[PBEsol] HfZrCSi (#160), on the lattice of HfTaCSi: electronic DOS in a window of about ±0.2 eV centered on the Fermi energy = 0.304 states/eV per atom, mean Fermi velocity ⟨vF⟩ = 6.042 10⁵ m/s
[HSE06+BSE] M'-LuTaO4, +1.5% biaxial strain in the (010) plane (remark: doubtful): binding energy Eb of the lowest-energy direct exciton = 1.041 eV, energy of the first bright exciton = 5.127 eV
[PBEsol] TiAuB (#164): ΔHf = -0.70 eV per atom
[LDA] Mo2FeGaN (#123), on the lattice of Cr2FeGaN (remark: doubtful: a control may not isolate what it is meant to, or may not be quite as described): electronic DOS in a window of about ±0.2 eV centered on the Fermi energy = 0.607 states/eV per atom, spin polarisation near the Fermi level = -30.54 %, largest single-site spin moment (m_max) = 1.217 μB